First-principles data

Task: estimate the r2SCAN on HSE06 geometries result for a Be_Al center in alpha-alumina (charge +1, spin 1, about C1 symmetry, nucleus: Al with 6 O at 1.83 to 1.99 Å, 1.87 Å from the atom with the most spin).
Answer: aluminum-27 nuclear quadrupole coupling eQV_zz/h -2.18 MHz and site spin magnetisation (Voronoi-cell integration) -0.007 electrons